MgAl2H8 (magnesium aluminum hydride) (space group C2/m, no. 12) / G0W0 from r2SCAN, before the exciton / computed band gap by G0W0, before the exciton 5.63 eV
GaReSi (space group P4/mmm, no. 123) / DFT-r2SCAN / bulk modulus 228 GPa
BiO(IO3) (bismuth oxide iodate) (space group P2_1, no. 4) / r2SCAN with spin-orbit coupling / spin splitting at the valence edge in r2SCAN 0.000 meV / spin splitting at the conduction edge in r2SCAN 93 meV / Rashba coefficient of the conduction edge in r2SCAN 0.47 eV Å / share of the conduction edge's spins on one axis in r2SCAN 75 % / overall share of the conduction edge's spins on one axis in r2SCAN 69 %
LiCo2InS4 (space group P-3m1) / r2SCAN+rVV10 / largest atomic moment 2.25 μB / magnetisation 0.00 T / lead of parallel spins over the best other order -126 meV per magnetic atom
Re2NaCsO8 (space group P-3m1, no. 164) / DFT-r2SCAN / net magnetic moment 0.00 μB per atom
Fe3CoAs2 (space group P-4m2) / DFT-r2SCAN / volume 13.8 Å³ per atom
AlInTh6C2 (space group Fm-3m, no. 225) / DFT-r2SCAN / volume 26.1 Å³ per atom
Fr2UNpO6 (space group Fm-3m) / r2SCAN+U / largest atomic moment 1.93 μB / magnetisation 0.07 T / lead of parallel spins over the best other order -14 meV per magnetic atom